We ran HSE06 on B7N4Sb3 [I-4m2] and found that its computed energy band gap is 0.00 eV.
We ran r2SCAN+D3(BJ) on Mg3Zn2Te5 [I-4m2] (+2.25% uniaxial strain along [001]) and found that its computed energy band gap is 2.21 eV.
We ran r2SCAN+rVV10 on Pt₃Sn₂Pb [R32] and found that its atomic volume is 20.7 Å^3/atom.
When Ti2Ru3AgAl2 [P4/mmm] is calculated with r2SCAN, the ab-plane electron-phonon resistivity at 300 K is 12.17 micro-ohm cm, the ρc (phonon-limited, 300 K) is 52.48 micro-ohm cm, the electron-phonon mass enhancement parameter λ is 0.139 and the electronic mean free path at T = 300 K is 25.76 nm.
When Na₅LiTePo₂ [Imm2] is calculated with r2SCAN, the CBM effective mass is 0.20 m0.
When BaCaMg [Imma] is calculated with PBEsol, the electrical resistivity at 300 K is 69.4 micro-ohm cm.
When In2Al2NP3 [Amm2] (-4.5% biaxial strain in the (001) plane) is calculated with vdW-DF2 (remark: without LO-TO splitting), the highest optical phonon frequency at Γ is 564 1/cm.
When In3Ga4NAs6 [Cm] is calculated with r2SCAN, the wavenumber of the lowest-lying optical phonon at the Brillouin zone centre (negative if imaginary) is 48.84 1/cm.
When BaVNiSb₂ [I-4m2] is calculated with PET-OMat-S (machine-learned potential), the atomic volume is 25.3 Å^3/atom.
When MgTaCo₂ [P4/mmm] is calculated with MS-B86bl, the magnetic moment per atom is 0.33 μ_B/atom.
When TaVMo₂ [Cmmm] is calculated with PET-OMat-S (machine-learned potential) (remark: without LO-TO splitting), the highest optical phonon frequency at Γ is 254 1/cm.
We ran r2SCAN on CsMgSbBr₆ [P312] (under an applied pressure of 3 GPa) (remark: without LO-TO splitting) and found that its highest optical phonon frequency at Γ is 269 1/cm.